Computed values

We ran LDA on a (1 1 0) slab of BiLaO$_{2}$Se in P2$_{1}$/m, No. 11 (10.3 Å slab) (remark: doubtful: it includes the strain energy of another functional's geometry) and found that its surface energy is 0.67 J/m².

We ran PET-OMAD-S (machine-learned potential) on a (11-20) slab of As$_{2}$In$_{5}$N$_{2}$P in R3m, No. 160 (7.9 Å slab) and found that its surface energy is 0.41 J/m².